ZnPb$_3$Se$_3$Te [R3m] | r2SCAN | electron band mass: 0.24 mₑ
AuCa$_2$P [R3m] | PBE0 | calculated minimum direct energy gap: 1.726 eV
ordered Rb$_2$PdSe$_{1.5}$S$_{0.5}$ [Cm] | HSE06 | G$_{VRH}$: 14.41 GPa | E$_{VRH}$: 37.20 GPa | maximum zone-centre phonon frequency ω$_{max}$ of the modelled cell: 288.7 cm-1 | mixing energy relative to Rb$_2$PdS$_2$ and Rb$_2$PdSe$_2$ in the Immm structure: 3.997 meV per atom | ν$_{VRH}$: 0.291 | polycrystalline longitudinal elastic wave velocity v$_l$: 3.221 km s⁻¹
Hf3As4 [I-43d] | rev-vdW-DF2 | average DOS within approximately ±0.4 eV of the Fermi level: 0.211 states/eV per atom
ordered GaP$_{0.5}$As$_{0.5}$ [P3m1], +3.38% shear strain between [11-20] and [1-100] | PBEsol (remark: without LO-TO splitting) | highest-frequency Γ mode without LO–TO splitting: 372 cm-1
Al$_2$MgGeO$_6$ [R3] | PBEsol | Debye temperature (elastic): 834.2 K
AuNa$_3$O [Pm$\bar{3}$m] | BEEF-vdW | electron band mass: 0.26 mₑ
Cs2K2ZnP2 [No. 166] | PBEsol (remark: without LO-TO splitting) | highest-frequency Γ mode without LO–TO splitting: 410 cm-1